compound & symmetry & theory & result \\
\hline
B1 Be1 C1 Ta1 & P-3m1 & PBE & ΔEf -0.51 eV atom⁻¹ \\
Pd3 Rb2 Se4 & Fmmm & HSE06 & calculated minimum direct energy gap 1.82 eV \\